Calculated properties

crystal; space group; functional; B0 [GPa]; measured
HfW4O12; I4/mmm; r2SCAN+U; 174; -
Bi3TeS6; P2_1/m; DFT (LDA); 39; -
HgCo(SeCN)4; I-4; r2SCAN+rVV10; 15; -
ordered AgIn0.5Al0.5O2; P2/m; DFT (r2SCAN); 147; -
Ge2IrSi21O48; C2; DFT (r2SCAN); 42; -
Ta2Be; I4/mcm; DFT (r2SCAN); 197; -
YScSi2O7; C2; DFT (r2SCAN); 155; -
VMoO2; Pc; r2SCAN+U+rVV10; 157; -
Ba2SmNbO6 (barium samarium niobate); Fm-3m; DFT (r2SCAN); 145; -
Zr2Be17; R-3m; DFT (r2SCAN); 130; -
Ca4NiO6; R-3c; DFT (r2SCAN); 125; -
KHoSe2; R-3m; r2SCAN+rVV10; 43; -
Li2Mn5F12; P2_1/c; r2SCAN+U; 81; -
CaFe2Si4O12; C2; r2SCAN+U; 120; -
mullite-type Al5O6(BO3); -; r2SCAN+rVV10; 176; bulk modulus = 148 GPa (ceramic, 99% dense)
HfTiRe; Imma; DFT (r2SCAN); 186; -